crystal; space group; case; functional; remark; result
HfMn2; #194; -; PW91; -; DOS within ~0.4 eV of EF 1.248 states/eV per atom
CdZnSeS; #25; -3% biaxial strain in the (001) plane, other dimensions held; PBE; without LO-TO splitting; top zone-centre optical mode 281 cm-1